low-density a-InGaZnO4 model with ρ = 5.24 g·cm⁻³, Ga atom (bonded to 4 O; 3.89 Å from the defect) at an O vacancy holding one H (charge +1; as H on metal; the missing O was bonded to 1 Ga and 2 Zn; nearest metals Ga at 1.6 Å, Zn at 2.0 Å, Zn at 2.1 Å, Zn at 3.4 Å and Ga at 3.6 Å) by r2SCAN meta-GGA (remark: such values missed their lab check; a learned potential made the glass) → ⁷¹Ga quadrupole coupling C_Q (eQV_zz/h) 12.2 MHz, electric field gradient asymmetry parameter 0.17
amorphous Ga2O3, Ga atom (bonded to 4 O; 3.07 Å from the defect) at an O vacancy holding two H (charge +2; as one H on metal and a hydroxyl; the missing O was bonded to 3 Ga; nearest metals Ga at 1.8 Å, Ga at 1.9 Å, Ga at 2.4 Å, Ga at 3.1 Å and Ga at 3.5 Å) by LAK on r2SCAN geometries (remark: such values missed their lab check; a learned potential made the glass) → ⁷¹Ga quadrupole coupling C_Q (eQV_zz/h) 27.2 MHz
amorphous InGaZnO_x (In/Ga/Zn molar ratio 4/1/1), Ga atom (bonded to 4 O; 3.82 Å from the defect) at an O vacancy (charge +2; the missing O was bonded to 3 In and 1 Ga; nearest metals In at 2.2 Å, In at 2.3 Å, In at 2.4 Å, Ga at 2.4 Å and In at 3.1 Å) by r2SCAN meta-GGA (remark: such values missed their lab check; a learned potential made the glass; the sign means little, as η is near 1) → ⁷¹Ga quadrupole coupling C_Q (eQV_zz/h) -21.5 MHz, electric field gradient asymmetry parameter 0.96
amorphous In-Ga-Zn oxide (In:Ga:Zn = 3:1:1), Ga atom (bonded to 4 O; 3.86 Å from the defect) at interstitial H (charge -1; as H on metal; nearest metals Zn at 1.7 Å, In at 1.9 Å, In at 3.0 Å, In at 3.3 Å and Ga at 3.4 Å) by HSE06 on r2SCAN geometries (remark: such values missed their lab check; a learned potential made the glass; usually not the lowest form at this charge) → ⁷¹Ga quadrupole coupling C_Q (eQV_zz/h) 20.9 MHz
amorphous In-Ga-O with In:Ga = 1:2, Ga atom (bonded to 5 O; to 6 O without the defect; 2.24 Å from the defect) at an O vacancy holding one H (charge +1; as H on metal; the missing O was bonded to 4 Ga; nearest metals Ga at 1.8 Å, Ga at 2.0 Å, Ga at 2.2 Å, Ga at 2.2 Å and Ga at 3.3 Å) by LAK on r2SCAN geometries (remark: such values missed their lab check; a learned potential made the glass) → ⁷¹Ga quadrupole coupling C_Q (eQV_zz/h) 20.7 MHz
amorphous InGaZnO_x (In/Ga/Zn molar ratio 4/2/3), Ga atom (bonded to 4 O at 1.82 to 1.90 Å) (the lower in coupling of 2 such), defect-free quenched configuration #5 by HSE06 on r2SCAN geometries (remark: such values missed their lab check; a learned potential made the glass; the sign means little, as η is near 1) → ⁷¹Ga quadrupole coupling C_Q (eQV_zz/h) -16.6 MHz
amorphous InGaZnO_x (In/Ga/Zn molar ratio 1/3/2), Ga atom (bonded to 4 O; 3.97 Å from the defect) at interstitial H (charge -1; as H on metal; nearest metals Zn at 1.6 Å, Ga at 2.2 Å, Zn at 2.7 Å, Ga at 2.9 Å and In at 3.0 Å) by r2SCAN meta-GGA (remark: such values missed their lab check; a learned potential made the glass; usually not the lowest form at this charge) → ⁷¹Ga quadrupole coupling C_Q (eQV_zz/h) -20.7 MHz, electric field gradient asymmetry parameter 0.53
amorphous InGaZnO_x (In/Ga/Zn molar ratio 1/3/6), Ga atom (bonded to 5 O at 1.82 to 2.09 Å), defect-free quenched configuration #2 by r2SCAN meta-GGA (remark: such values missed their lab check; a learned potential made the glass) → ⁷¹Ga quadrupole coupling C_Q (eQV_zz/h) -22.6 MHz, electric field gradient asymmetry parameter 0.84
amorphous In-Ga-Zn oxide (In:Ga:Zn = 2:1:1), Ga atom (bonded to 4 O; 3.77 Å from the defect) at an O vacancy holding one H (charge -1; as H on metal; the missing O was bonded to 3 In and 1 Zn; nearest metals Ga at 1.6 Å, In at 1.7 Å, In at 2.4 Å, Zn at 3.0 Å and In at 3.6 Å) by HSE06 on r2SCAN geometries (remark: such values missed their lab check; a learned potential made the glass; metals trap two of the electrons, and in HSE06 such forms are almost never as stable as charge +1) → ⁷¹Ga quadrupole coupling C_Q (eQV_zz/h) 19.7 MHz
amorphous In-Ga-Zn oxide (In:Ga:Zn = 1:1:2), Ga atom (bonded to 4 O at 1.80 to 1.92 Å), defect-free, quenched sample 4 by r2SCAN with semicore states (remark: such values missed their lab check; a learned potential made the glass) → ⁷¹Ga quadrupole coupling C_Q (eQV_zz/h) 18.4 MHz
amorphous InGaZnO_x (In/Ga/Zn molar ratio 1/2/1), Ga atom (bonded to 4 O; 3.05 Å from the defect) at interstitial H (charge +1; as a hydroxyl; nearest metals Zn at 2.4 Å, In at 2.6 Å, In at 2.6 Å, Ga at 2.9 Å and Ga at 3.0 Å) by LAK on r2SCAN geometries (remark: such values missed their lab check; a learned potential made the glass) → ⁷¹Ga quadrupole coupling C_Q (eQV_zz/h) 13.2 MHz
amorphous In-Ga-O with In:Ga = 1:5, Ga atom (bonded to 4 O; to 5 O without the defect; 2.34 Å from the defect) at an O vacancy holding two H (charge +2; as one H on metal and a hydroxyl; the missing O was bonded to 1 In and 3 Ga; nearest metals Ga at 1.9 Å, Ga at 2.2 Å, Ga at 2.3 Å, In at 2.5 Å and Ga at 3.6 Å) by r2SCAN meta-GGA (remark: such values missed their lab check; a learned potential made the glass; the sign means little, as η is near 1) → ⁷¹Ga quadrupole coupling C_Q (eQV_zz/h) 20.3 MHz, electric field gradient asymmetry parameter 0.94
amorphous In-Ga-O with In:Ga = 1:1, Ga atom (bonded to 4 O at 1.79 to 1.93 Å), defect-free quenched configuration #2 by LAK on r2SCAN geometries (remark: such values missed their lab check; a learned potential made the glass) → ⁷¹Ga quadrupole coupling C_Q (eQV_zz/h) 21.9 MHz
amorphous In-Ga-Zn oxide (In:Ga:Zn = 2:2:1), Ga atom (bonded to 4 O at 1.80 to 1.89 Å), defect-free, quenched sample 7 by HSE06 on r2SCAN geometries (remark: such values missed their lab check; a learned potential made the glass) → ⁷¹Ga quadrupole coupling C_Q (eQV_zz/h) -15.3 MHz
amorphous Ga-Zn-O with Ga:Zn = 1:2, Ga atom (bonded to 4 O; 3.53 Å from the defect) at an O vacancy holding one H (charge +1; as H on metal; the missing O was bonded to 2 Ga and 1 Zn; nearest metals Ga at 1.7 Å, Zn at 2.9 Å, Ga at 3.0 Å, Zn at 3.4 Å and Zn at 3.4 Å) by r2SCAN meta-GGA (remark: such values missed their lab check; a learned potential made the glass) → ⁷¹Ga quadrupole coupling C_Q (eQV_zz/h) 27.4 MHz, electric field gradient asymmetry parameter 0.06
amorphous In-Ga-O with In:Ga = 3:1, Ga atom (bonded to 4 O at 1.78 to 1.91 Å), defect-free quenched configuration #2 by r2SCAN meta-GGA (remark: such values missed their lab check; a learned potential made the glass) → ⁷¹Ga quadrupole coupling C_Q (eQV_zz/h) -18.9 MHz, electric field gradient asymmetry parameter 0.88
amorphous Ga-Zn-O with Ga:Zn = 5:1, Ga atom (bonded to 4 O; 3.26 Å from the defect) at interstitial H (charge -1; as a hydroxyl; nearest metals Ga at 2.6 Å, Zn at 2.7 Å, Ga at 3.1 Å, Ga at 3.2 Å and Ga at 3.3 Å) by LAK on r2SCAN geometries (remark: such values missed their lab check; a learned potential made the glass; metals trap two of the electrons, and in HSE06 such forms are almost never as stable as charge +1; includes a lasting rearrangement of the glass) → ⁷¹Ga quadrupole coupling C_Q (eQV_zz/h) 14.5 MHz
amorphous In-Ga-Zn oxide (In:Ga:Zn = 1:4:1), Ga atom (bonded to 4 O at 1.80 to 1.88 Å), defect-free, quenched sample 1 by HSE06 on r2SCAN geometries (remark: such values missed their lab check; a learned potential made the glass) → ⁷¹Ga quadrupole coupling C_Q (eQV_zz/h) -18.3 MHz
amorphous InGaZnO_x (In/Ga/Zn molar ratio 5/1/6), Ga atom (bonded to 4 O; 2.91 Å from the defect) at an O vacancy (charge +2; the missing O was bonded to 1 In, 1 Ga and 2 Zn; nearest metals In at 2.2 Å, Zn at 2.6 Å, Zn at 2.8 Å, Ga at 2.9 Å and Zn at 3.0 Å) by r2SCAN meta-GGA (remark: such values missed their lab check; a learned potential made the glass; the structure isn't a minimum in HSE06) → ⁷¹Ga quadrupole coupling C_Q (eQV_zz/h) 19.5 MHz, electric field gradient asymmetry parameter 0.69
amorphous In-Ga oxide (In:Ga = 2:1), Ga atom (bonded to 4 O at 1.83 to 1.86 Å), defect-free, quenched sample 1 by LAK on r2SCAN geometries (remark: such values missed their lab check; a learned potential made the glass) → ⁷¹Ga quadrupole coupling C_Q (eQV_zz/h) 25.7 MHz
amorphous InGaZnO_x (In/Ga/Zn molar ratio 3/1/2), Ga atom (bonded to 5 O at 1.86 to 2.28 Å), defect-free quenched configuration #2 by LAK on r2SCAN geometries (remark: such values missed their lab check; a learned potential made the glass) → ⁷¹Ga quadrupole coupling C_Q (eQV_zz/h) -17.2 MHz
amorphous InGaZnO_x (In/Ga/Zn molar ratio 2/3/1), Ga atom (bonded to 4 O; 3.11 Å from the defect) at interstitial H (charge +1; as a hydroxyl; nearest metals In at 2.7 Å, In at 2.8 Å, In at 2.9 Å, In at 2.9 Å and In at 3.0 Å) by r2SCAN meta-GGA (remark: such values missed their lab check; a learned potential made the glass; the sign means little, as η is near 1) → ⁷¹Ga quadrupole coupling C_Q (eQV_zz/h) -10.8 MHz, electric field gradient asymmetry parameter 0.98